First-principles data

Crystal, System, Theory, Remark, C_Q(¹⁷O) [MHz]
reduced-density amorphous InGaZnO4 (ρ = 5.24 g cm⁻³), "O atom (bonded to 1 In, 1 Ga and 1 Zn; 3.98 Å from the defect) at interstitial H (charge +1; as a hydroxyl; nearest metals Ga at 2.3 Å, Zn at 2.6 Å, In at 2.6 Å, Zn at 3.1 Å and Zn at 3.4 Å)", LAK on r2SCAN geometries, such values missed their lab check; a learned potential made the glass, 3.82